Calculated properties

| Crystal | Space group | Functional | Result |
|---|---|---|---|
| Li2MnCl6 | P21/c | r2SCAN+U | mean Bader charge (Li) 0.92 e; mean Bader charge (Mn) 1.67 e; mean Bader charge (Cl) -0.58 e |
| NaCaTiTaO6 | Pc, #7 | r2SCAN shifted to the HSE06 gap | refractive index at long wavelengths 2.15; electronic permittivity 4.60; refractive index at 589 nm 2.22; birefringence at long wavelengths 0.023; birefringence at 589 nm 0.027; Abbe number 22 |
| LaOsSi3 | I4mm, #107 | r²SCAN | nearest neighbours (Os–Si) 2.36 Å; nearest neighbours (La–Si) 3.13 Å |
| LaPd7Bi2 | I4/mmm, #139 | r²SCAN | mean interband ε2 from 800 to 2500 nm 35 |
| Sc3PdO | I4/mcm, #140 | r²SCAN | field gradient Vzz (O) 0.19 ×10²¹ V/m²; field gradient's asymmetry (O) 0.00; quadrupole coupling size (O) 0.116 MHz; highest NQR line (O) 0.035 MHz |
| HgZnS2 | P3m1, #156 | HSE | calculated least direct gap 1.43 eV; calculated band gap with spin-orbit coupling 1.42 eV; calculated least direct gap with spin-orbit coupling 1.42 eV |
| Ba2PdCuP2 | P-6m2, #187 | r²SCAN | reflectance (450 nm) 32 %; reflectance (550 nm) 36 %; reflectance (633 nm) 32 %; reflectance (650 nm) 32 % |
| Cu5Ag4 | I4/mmm, #139 | r²SCAN | absorption of a small sphere in water (400 to 700 nm) 30 μm²/μm³; absorption of a small sphere in water (700 to 1350 nm) 1.0 μm²/μm³ |
| CaCoNpO6 | P-31c | r2SCAN+U | energy of formation -2.36 eV per atom |
| Li2CdCrCl6 | P1, #1 | r2SCAN+U | energy above hull 29 meV/atom; density 3.07 g/cm³ |
| Nb3VTe8 | P-6m2, #187 | r2SCAN+rVV10 | energy of formation -0.51 eV per atom |
| Au8ZnAl2 | P-1, #2 | r²SCAN | volume 17.1 Å³ per atom |